Computed values

Formula & Case & Theory & Remark & Result \\
\hline
In-Zn-O in the amorphous phase (In:Zn at. ratio 1:3) & O atom (bonded to 1 In and 2 Zn; 3.93 Å from the defect) at an O vacancy with one H 3.4 Å away (charge -1; as H on metal; the missing O was bonded to 4 Zn; the metals nearest to the vacant site are In at 1.8 Å, Zn at 1.9 Å, Zn at 1.9 Å, Zn at 2.7 Å and Zn at 3.1 Å) & HSE06 on r2SCAN geometries & such values missed their lab check; a learned potential made the glass; it may ionize in a larger cell; metals trap two of the electrons, and in HSE06 such forms are almost never as stable as charge +1; the sign means little, as η is near 1 & ¹⁷O quadrupole coupling constant (C_Q) 2.76 MHz \\
(0001) face of AlN with three quarters of its outermost aluminum atoms bound to OH and the remainder to H$_{2}$O & Hf atom (in C8H26HfN4; bonded to 4 N, and to O of the surface) of reacted Hf(NMe2)4 (turned into C8H26HfN4 (with H2 from the slab, on O)), adsorbed at a surface density of 1.00 × 10¹⁴ per cm² & r2SCAN ΔSCF on r2SCAN+rVV10 geometries & not checked against measurements; the slab has an unscreened polarization field; the surface is metastable, as it has a lower form; other products may be lower; less sure for a transition metal in a compound & Hf 4f7/2 core-level shift referenced to Hf bound to 4 N in gaseous TDMAH 1.79 eV; initial-state part of the Hf 4f7/2 binding-energy shift relative to Hf bonded to 4 N in gaseous Hf(NMe2)4 2.69 eV; core-hole screening contribution to the Hf 4f7/2 BE shift, referenced to Hf bonded to 4 N in gaseous tetrakis(dimethylamino)hafnium -0.90 eV \\